How well do first-principles methods describe GdF3 (Pnma)?

Curie temperature: calculated: r2SCAN 0.98 K | lab: 1.25 K (β-YF3 type)